Simulation summary

[DD-PBE0 on r2SCAN geometries] Rh atom inserted into amorphous Zr2Al2O7, Fermi level at mid-gap (remark: not checked against measurements; a learned potential made the glass): most stable charge state = 1 e
[HSE06 on r2SCAN geometries] silicon carbide in No. 216, carbon vacancy in the core of the 90° C-core Shockley partial, Burgers vector 1/6⟨112⟩, line along ⟨110⟩, glide plane (111), core structure: glide set, with the double-period reconstruction, one defect per 12.3 Å of line (remark: not checked against measurements): most stable charge state (at the core, Fermi level at mid-gap) = 0.00 e, most stable charge state (in the bulk, Fermi level at mid-gap) = 2 e, transition level above the bulk valence band (+1/0, at the core) = 0.75 eV, transition level above the bulk valence band (+2/+1, in the bulk) = 1.75 eV, transition level above the bulk valence band (+1/0, in the bulk) = 1.82 eV
[r2SCAN+rVV10 on r2SCAN geometries] Ni atom inserted into amorphous Ta2O5, Fermi level at mid-gap (remark: not checked against measurements; a learned potential made the glass): most stable charge state = 2 e
[HSE06 on r2SCAN geometries] Si in Fd-3m, interstitial Hf at the 90° Shockley partial, Burgers vector 1/6⟨112⟩, line along ⟨110⟩, glide plane (111), core structure: glide set, with the double-period reconstruction, one defect per 15.4 Å of line (remark: not checked against measurements): most stable charge state (at the core, Fermi level at mid-gap) = 1 e, most stable charge state (in the bulk, Fermi level at mid-gap) = 1 e, transition level above the bulk valence band (+2/+1, at the core) = 0.27 eV, transition level above the bulk valence band (+1/0, at the core) = 0.68 eV, transition level above the bulk valence band (+3/+2, in the bulk) = 0.07 eV, transition level above the bulk valence band (+2/+1, in the bulk) = 0.25 eV
[r2SCAN] an extra Ag atom in silicon-rich hydrogenated amorphous silicon nitride (SiN:H) with 13% H, Fermi level at mid-gap (remark: not checked against measurements; the glass is a bond-switching model; no lower charge was tried): most stable charge state = -1 e
[r2SCAN] interstitial Pt impurity in hydrogenated silicon carbonitride dielectric (amorphous SiCN:H, [H] = 39 at.%), Fermi level at mid-gap (remark: not checked against measurements; the glass is a bond-switching model): most stable charge state = 0.00 e
[r2SCAN] interstitial Pd impurity in hydrogenated silicon carbonitride dielectric (amorphous SiCN:H, [H] = 39 at.%), Fermi level at mid-gap (remark: not checked against measurements; the glass is a bond-switching model): most stable charge state = 0.00 e
[PBEsol on r2SCAN geometries] Co atom inserted into amorphous SnO2, Fermi level at mid-gap (remark: not checked against measurements; a learned potential made the glass): most stable charge state = 3 e
[DD-PBE0 on r2SCAN geometries] interstitial Sc impurity in hydrogenated silicon nitride dielectric (amorphous SiN:H, [H] = 20 at.%), Fermi level at mid-gap (remark: not checked against measurements; the glass is a bond-switching model; the guest binds to a flaw of the glass in some cells): most stable charge state = 1 e
[r2SCAN+rVV10 on r2SCAN geometries] an extra Ge atom in amorphous Ta3N5, Fermi level at mid-gap (remark: not checked against measurements; a learned potential made the glass): most stable charge state = 4 e
[PBEsol on r2SCAN geometries] W atom inserted into amorphous LaAlO3, Fermi level at mid-gap (remark: not checked against measurements; a learned potential made the glass): most stable charge state = 4 e
[DD-PBE0 on r2SCAN geometries] Ni atom inserted into amorphous LaAlO3, Fermi level at mid-gap (remark: not checked against measurements; a learned potential made the glass): most stable charge state = 2 e